{"compound": "W₂S₅O", "space_group": "C2/m, monoclinic", "method": "DFT (LDA)", "remark": "doubtful: it includes the strain energy of another functional's geometry", "mixing energy relative to WO₃ and WS₃ in the P4/nmm structure [meV/atom]": 13.83}